Computed values

At the RPBE level, F transport along the Σ9 (114)[11̄0] symmetric tilt GB in bcc Mo (remark: the same calculation in r2SCAN missed its lab check) shows an energy of the segregated solute minus that at its most stable site in bulk Mo of -2.52 eV. At the r²SCAN ΔSCF on r²SCAN+rVV10 geometries level, a Cl atom (bonded to W, and to Ti of the surface; one of 4 alike) of intact adsorbed WCl5 on clean C54-TiSi₂(001) slab (θ = 0.64 nm⁻²) (remark: its lab check passed, but had no case like this; the thin slab distorts; the surface is metastable, as it has a lower form; at best metastable, as a reacted form is lower) shows a BE(Cl 2p3/2) relative to the Fermi edge with single-line experimental calibration of 198.65 eV. According to r²SCAN+rVV10, the reaction O-Mg(C5H5)* + H2 → O-MgH* + CpH (co-reactant's ligand exchange; following O-H* + MgCp2 → O-Mg(C5H5)* + CpH; the grafted Mg is bonded to one O and one OH of the surface) on low-cristobalite SiO₂(101) carrying 4.9 single (Q³) SiOH groups per 100 Å² (1.63 nm² supercell) (remark: this method missed its lab check on barriers) has a transition-state energy above the adsorbed reactants of 1.15 eV, a transition-state energy relative to the separated reactants of 1.07 eV, a backward activation energy from the adsorbed product complex of 0.39 eV and an overall ΔE‡ including the desorption step (greatest rise from any state to any that follows it) of 1.45 eV. According to binary-encounter-Bethe (BEB) theory on G0W0 levels//ωB97X-D3(BJ), gaseous PbOCl2 (name: dichlorooxolead) (remark: not checked against measurements; too low, as an outer core shell is left out) has a total ionization cross section at an incident electron energy of 100 eV of 11.6 Å², a total ionization cross section at an incident electron energy of 200 eV of 9.01 Å², a total ionization cross section at an incident electron energy of 500 eV of 5.21 Å² and a total ionization cross section at an incident electron energy of 1000 eV of 3.13 Å². At the HSE06 hybrid DFT level, a Sn substitutional on P in zinc-blende gallium phosphide (charge +1, spin 1, about C3v symmetry, nucleus: Ga with 4 P at 2.35 to 2.38 Å, 5.98 Å from the atom with the most spin, mean of 6 alike) (remark: the ground state is unsure) shows a site spin magnetisation (Voronoi-cell integration) of 0.017 electrons, a local s-channel spin population (PAW-sphere projection) of 0.001 electrons, a site-projected net spin of p character (PAW sphere) of 0.014 electrons and a d contribution to the site's PAW-sphere spin magnetisation of 0.005 electrons. According to HSE06 on r²SCAN geometries, an In atom (bonded to 5 O; 3.39 Å from the defect) at an O vacancy holding one H (charge +1; as H on metal; the missing O was bonded to 1 In and 2 Ga; nearest metals Ga at 1.6 Å, In at 2.2 Å, Ga at 2.8 Å, In at 3.4 Å and Ga at 3.6 Å) in indium gallium oxide (amorphous, 1 In per 1 Ga) (remark: such values missed their lab check, which had only other elements; a learned potential made the glass; includes a lasting rearrangement of the glass) has an indium-115 quadrupolar coupling C_Q of 247 MHz. At the r²SCAN-D4//ωB97X-D3(BJ) level, the gas-phase protolysis of dicarbonyl(cyclopentadienyl)rhodium(I) with PH₃ to Rh(PH₂)(CO)₂ + CpH (remark: the same calculation in ωB97M-V missed its lab check on transition metals' reaction enthalpies) shows a 298 K reaction enthalpy of 135.7 kJ mol⁻¹. According to DD-PBE0 on HSE06 geometries, the Rh interstitial in corundum (alumina) (charge +2, spin 1/2, about Ci symmetry, nucleus: Al with 6 O at 1.80 to 2.09 Å and 1 Rh at 2.27 Å, 2.27 Å from the atom with the most spin, mean of 2 alike) (remark: the isotropic part lacks core polarization) has an isotropic component of the aluminum-27 hyperfine interaction of -11.7 MHz and an axial part b of the aluminum-27 hyperfine interaction (A∥ = A_iso + 2b) of 0.81 MHz. According to rev-vdW-DF2, Ru(cymene)(chd) adsorbed on Ru(10-15) precovered with 11.8 H per nm² (1.69 nm² cell, chd: 1,3-cyclohexadiene, cymene: p-cymene) (remark: an adsorbate's ring lies on the surface, and has nearly left its metal; an adsorbed state may be short-lived; it may split as it lands) has a net Bader charge of the adsorbate of -0.57 e, a ΔΦ_ads of -1.45 eV and a harmonic ν_max of the adsorbate of 3047 1/cm. At the r²SCAN+rVV10 on r²SCAN geometries level, the recoil ejection of GeH from the surface of Ge(100)-(2×1), with one OH and one H on each dimer, and every OH on the same side of the row (kick along the outward normal to the group GeH as a whole, which has 3 Ge-Ge bonds to the surface and whose Ge lies 2.12 Å below the highest atom, 1.28 nm² cell at 0 K) (remark: the same calculation in r2SCAN missed its lab check on differences between elements' cohesive energies) shows a neutral GeH removal energy at frozen geometry of 5.83 eV. According to r2SCAN meta-GGA, an O atom (bonded to 1 Ga and 3 Zn; 3.01 Å from the defect) at interstitial H (charge +1; as a hydroxyl; nearest metals Ga at 2.4 Å, Zn at 2.7 Å, Ga at 2.8 Å, Zn at 2.8 Å and Ga at 3.4 Å) in gallium zinc oxide (amorphous, 1 Ga per 1 Zn) (remark: not checked against measurements; a learned potential made the glass; without the cell's charged background, about 0.2 eV higher per unit of positive charge; with the core hole its sign may differ) has an initial-state O 1s binding energy relative to the average for oxygen in the defect-free film of 0.83 eV and an initial-state O 1s core-level shift (CLS) from the same atom's binding energy in the pristine structure of 0.63 eV. According to r²SCAN-D4/SMD//B3LYP-D4, B–N bond rupture of B(NH₂)₂–NHB(NH₂)₂, a boron nitride cluster model, by water-solvated HF with H₃O⁺ (explicit solvation by 3 extra waters, 1 molar etchant in preassociated form, associative channel) (remark: this method missed its lab check; probably overstates the barrier, as another protonated group would leave first) has a Gibbs free energy barrier at 25 °C (largest rise from the reactants or any preceding minimum) of 75.7 kJ mol⁻¹ and a common logarithm of the transition-state theory (TST) rate per bond per second with 1 molar pre-associated etchant at 25 °C of -0.5. According to r²SCAN ΔSCF on HSE06 geometries, an O atom (bonded to 2 Hf at 1.94 to 1.96 Å with an angle of 136°; 2.5 Å from the defect's centre; 7.0 Å into the amorphous HfO2 from the other interface) at an O vacancy (charge +2; 6.6 Å into the amorphous HfO2 from the interface) in a stack of HfO₂-covered Si(001) (remark: atoms' shifts narrowly missed their lab check; one small model of the interface) has a XPS binding-energy shift of O 1s from the same atom's defect-free value of 0.27 eV. According to DD-r²SCAN, a Cl substitutional on C in β-silicon carbide (N↑ − N↓ equivalent to 0 μB at q = +3 and 1 μB at q = +2) (remark: such values missed their lab check) has an emission linewidth at 0 K for electron capture by the +3 charge state of 0.27 eV and a full width at half maximum of the emission band at 0 K for hole capture at charge +2 of 0.28 eV. At the PBEsol ΔSCF on r²SCAN+rVV10 geometries level, a Cl atom (bonded to Mo, and to 3 Co of the surface) of intact adsorbed MoOCl4 on bare Co(0001) (coverage 1.19 per nm²) (remark: not checked against measurements; at best metastable, as a reacted form is lower) shows a BE(Cl 2p3/2) + Φ(adsorbate-free surface) − BE(Cl 2p3/2, Cl bonded to Mo in MoOCl₄ gas) of -1.83 eV. At the r2SCAN meta-GGA level, missing O atom with H added, near the boundary of amorphous SiO₂ on amorphous InGaZnO₄ (z = 5.6 Å into amorphous SiO₂, with z = 0 at interface 2) (remark: one site in one model; a metastable level in HSE06; the passivant doesn't stay bonded at the defect; its depth differs with its charge; the same calculation in HSE06 missed its lab check) shows a +3/+2 CTL referenced to the VBM of amorphous InGaZnO₄ of 1.27 eV and a +2/+1 CTL referenced to the VBM of amorphous InGaZnO₄ of 0.52 eV. At the binary-encounter-Bethe (BEB) theory on G0W0 levels//ωB97X-D3(BJ) level, gaseous AsFBr (name: bromofluoroarsenic) (remark: not checked against measurements) shows an electron-impact ionisation rate coefficient for Maxwellian electrons at kT = 2 eV of 2.9e-16 m³/s, an electron-impact ionisation rate coefficient for Maxwellian electrons at kT = 3 eV of 2.2e-15 m³/s, an electron-impact ionisation rate coefficient for Maxwellian electrons at kT = 5 eV of 1.4e-14 m³/s and an electron-impact ionisation rate coefficient for Maxwellian electrons at kT = 10 eV of 6.6e-14 m³/s. According to HSE06 hybrid DFT, the Ti interstitial in monoclinic Al₇BN₈ (space group Cm) (ordered phase of the alloy) (remark: a lower state may be missing; the guest may have taken a host atom's site; less sure for a partly filled d or f shell; the host's gap may be too narrow; this method missed its lab check) has a (2+/4+) thermodynamic transition level above the valence band edge of 1.30 eV, a (2+/4+) thermodynamic transition level below the conduction band edge of 3.75 eV, a (+/2+) thermodynamic transition level above the valence band edge of 2.90 eV, a (+/2+) thermodynamic transition level below the conduction band edge of 2.14 eV, a (0/+) thermodynamic transition level above the valence band edge of 3.57 eV and a (0/+) thermodynamic transition level below the conduction band edge of 1.47 eV. According to harmonic transition-state theory on RPBE//rev-vdW-DF2, the surface reaction Al(C₂H₅)₃* + NiCl₂* ⟶ Al(C₂H₅)₃Cl* + NiCl* on the Al-terminated NiAl(100) slab (remark: close to its periodic image, so may depend on the cell's size; the barrier may be far too high, as the path may not begin at the reactant's lowest pose; only an estimate, as no saddle converged) has a log10 k_fwd (s⁻¹ per site, unit coverages) at 200 °C of 5.5, a log10 k_fwd (s⁻¹ per site, unit coverages) at 300 °C of 6.7, a log10 k_fwd (s⁻¹ per site, unit coverages) at 400 °C of 7.5 and a common logarithm of the rate constant of the back reaction in s⁻¹ per site, at 300 °C and unit coverages of 4.2. According to r²SCAN+rVV10, the band of the bend of OH bonded to Ga and Ti (the higher in wavenumber of 2 such; one mode per cell) at the reacting site after the step O-H* + TiCl4 → O-TiCl3* + HCl on amorphous InGaZnO4 with 6.9 OH per nm² (1.2 nm² cell) (remark: not checked against measurements; one small patch, and a learned potential made the glass; the product may have lower forms) has a per-cell infrared absorption intensity for light polarized normal to the surface of 31 km/mol. According to ωB97X-D3(BJ), the post-reaction complex of the gas-phase protolysis Ni(CH₂CHCH₂)₂ + PH₃ → Ni(CH₂CHCH₂)(PH₂) + CH₃CHCH₂ (singlet state) has a distance between the H and C atoms that become bonded in the reaction of 1.10 Å and a Mayer bond order of the H–C bond formed in the reaction of 0.96. At the transition-state theory with Eckart tunneling on ωB97M-V//ωB97X-D3(BJ) level, the gas-phase reaction of WO₂Cl₂ with (CH₃)₃CNH₂ giving WO₂((CH₃)₃CNH)Cl and HCl (remark: this method missed its lab check on rates) shows a base-10 logarithm of the high-pressure-limit probability of reaction per collision at 100 °C of -10.9, a base-10 logarithm of the high-pressure-limit probability of reaction per collision at 200 °C of -9.9, a base-10 logarithm of the high-pressure-limit probability of reaction per collision at 300 °C of -9.3 and a base-10 logarithm of the high-pressure-limit probability of reaction per collision at 400 °C of -8.8. At the r²SCAN+rVV10 level, an N atom (in C6H18N3Zr; bonded to 2 C and Zr, and to Zr of the surface) of the adsorbed product of the step O-H* + Zr(NMe2)4 → O-Zr(NMe2)3* + HNMe2 on hydroxylated monoclinic ZrO2(001), with 7.5 bridging OH per nm² (coverage 0.93 per nm²) (remark: the product may have lower forms) shows an internuclear distance of the nitrogen-carbon bond of 1.47 Å, an internuclear distance of the nitrogen-zirconium bond of 2.20 Å, a N(adsorbate)-Zr(surface) bond distance of 2.52 Å and a z coordinate relative to the highest non-hydrogen atom of the slab without adsorbate of 1.3 Å. According to r²SCAN on r²SCAN+rVV10 geometries, HfS₂(P-3m1):Nb_Hf 4.17%, 6.2×10²⁰ cm⁻³ (bulk layered crystal, periodic array of neutral dopants, at the undoped r2SCAN+rVV10 lattice, site symmetry 2/m, no spin-orbit coupling) (remark: not checked against measurements; another form is close in energy, and other methods may prefer it) has a calculated VBM-referenced mean energy of the in-gap impurity band (IB) for majority spin of 0.77 eV, a calculated energy of the in-gap impurity band bottom in the majority-spin channel with respect to the valence band edge of 0.71 eV, a calculated highest energy of the dopant-induced gap band in the majority spin channel with respect to the VBM of 0.81 eV, a majority-spin in-gap impurity band (IB) filling factor of 100 %, an in-gap IB weight on Nb (majority spin, ↑) of 59 % and a projection of the spin-up (majority) in-gap impurity band onto the atoms adjacent to Nb of 17 %. At the r²SCAN+rVV10 level, polar Pca2₁ Hf₀.₇₅Zr₀.₂₅O₂ containing Ba on 3.12% of cation sites together with compensating O-site vacancies on 1.56% of O sites (fully relaxed, one Hf₂₃Zr₈BaO₆₃ SQS, uniform switching through the tetragonal P4_2/nmc structure) shows an average anion displacement during polarization switching, measured against the cations of 0.529 Å and an effective anion charge averaged over the switching path of -1.96 e. According to RPBE on r²SCAN+rVV10 geometries, a shorted capacitor of polar (Pca21) Hf0.5Zr0.5O2 (111) between Ir(111) electrodes (6 cation planes thick, ordered alloy, fcc Ir strained to fit the film, abrupt single-domain model, polarization counted from cubic fluorite, with 1 O removed for each outermost cation at its top interface, at the bottom electrode) (remark: the same calculation in r2SCAN+rVV10 missed its lab check; includes any change in the interface's bonding) has a ferroelectric modulation of the electron barrier height (polarisation away from minus towards the electrode) of -0.19 eV. According to LAK on r²SCAN geometries, a Ga atom (bonded to 4 O; 3.80 Å from the defect) at an O vacancy holding one H (charge -1; as H on metal; the missing O was bonded to 1 In and 2 Zn; nearest metals Zn at 1.2 Å, In at 1.8 Å, Zn at 2.0 Å, Zn at 3.2 Å and Zn at 3.3 Å) in amorphous In-Ga-Zn-O (In:Ga:Zn = 2:1:3) (remark: such values missed their lab check; a learned potential made the glass; it may ionize in a larger cell; metals trap two of the electrons, and in HSE06 such forms are almost never as stable as charge +1) has a ⁷¹Ga NMR quadrupolar coupling parameter C_Q of -12.0 MHz. At the rev-vdW-DF2 on r²SCAN+rVV10 geometries level, the reaction Si-CH3 + CH3OH → Si-OCH3 + CH4 of one molecule with one Si-CH3 bond in organosilicate glass (SiCOH) with one methyl group to three Si (modelled as Si30C10O55H30) (at one 1.84 Å bond picked as typical, with the attacked Si bonded to 3 O and 1 C, and the leaving C to 3 H and 1 Si at angles of 109°, 111° and 112° to the bond) (remark: not checked against measurements; the glass is a bond-switching model) shows a reactant complex energy with respect to the isolated molecule and the empty glass of -0.31 eV. At the r²SCAN+rVV10 level, a C atom (in C12H31MoN4; bonded to N and 3 C; one of 2 alike) of reacted Mo(NtBu)2(NMe2)2 (turned into C12H31MoN4 (with H from the slab, on O)) on Si(100)-(2×1) with one OH and one H coadsorbed on each dimer in a non-alternating arrangement along the row (θ = 0.42 nm⁻²) (remark: the surface is metastable, as it has a lower form; other products may be lower) shows an internuclear distance of the carbon-nitrogen bond of 1.44 Å, a d_min(C–C) of 1.53 Å, a d_max(C–C) of 1.54 Å and a z coordinate relative to the highest non-hydrogen atom of the slab without adsorbate of 4.6 Å. According to PBEsol on HSE06 geometries, a Ba substitutional on Hf in monoclinic hafnium oxide (charge -1, spin 1/2, about C1 symmetry, nucleus: O with 3 Hf at 2.05 to 2.12 Å, 2.66 Å from the atom with the most spin) (remark: this charge is never the stable one) has a ¹⁷O isotropic hyperfine coupling constant of -5.00 MHz, an electron–nuclear dipolar coupling constant T for ¹⁷O (A∥ = A_iso + 2T) of -5.72 MHz, a ¹⁷O nuclear quadrupole coupling e²Qq/h of -0.48 MHz and a site spin magnetisation (Voronoi-cell integration) of 0.035 electrons. At the r2SCAN meta-GGA level, tetragonal titanium dioxide (space group P4₂/mnm) (rutile-type lattice, shear plane (110), shear direction [001], with relaxation of all other stresses) shows a relative volume change at 1.4% shear strain of 0.0 %. At the ωB97M-V/C-PCM//B3LYP-D4 level, the aqueous cleavage of the Ti-O bond of Ti(OSiH3)2(OH)-OSiH3 (a cluster model of a silicate of Ti) by HF2⁻ (3 further explicit waters, etchant at 1 mol/L, a path on which the metal first binds the new group) (remark: this method missed its lab check; includes the metal's uptake of water; the metal may hold too few waters; forms with a further bridge, which can be much lower, were left out) shows a Gibbs free energy at 25 °C of the 3rd intermediate (bond uncleaved, newly coordinated non-aqua ligand on the metal) minus that of the isolated reactants of -28.9 kJ mol⁻¹ and a ΔG of the product complex vs. separated reactants (25 °C) of -32.8 kJ mol⁻¹.